DFT results

1. Sr-Ca-Ni compound SrCaNi (space group P2_1/m, monoclinic): r2SCAN+rVV10 elastic tensor component C44 1.7 GPa, elastic tensor component C55 12.6 GPa, elastic tensor component C66 22.1 GPa, elastic tensor component C15 -3.3 GPa, elastic tensor component C25 1.9 GPa, elastic tensor component C35 1.0 GPa
2. Rb5Te2Br2 (space group Cmce, orthorhombic): r2SCAN+rVV10 shortest Te–Te bond length 3.40 Å, NN Rb–Br separation 3.47 Å